Calculations on tetragonal Rb2NbBr2Cl4 (space group I4/mmm) with HSE06 yield a theoretical direct band gap of 1.33 eV. With r2SCAN, we obtain for tetragonal NbNi2Ru (space group P4/mmm) a density of states at the Fermi level of 0.65 per eV per atom. Calculations on tetragonal Cr2AlB2 (space group P4/mbm) with r2SCAN yield a magnetic moment of 0.00 Bohr magnetons per atom. Calculations on Y2HfO5 (space group P21/c) with r2SCAN yield an energy above the convex hull of 97 meV atom⁻¹, a cohesive energy of 7.38 eV/atom, a mass density of 6.85 g/cm³ and a formation enthalpy with spin-orbit coupling of -3.776 eV/atom.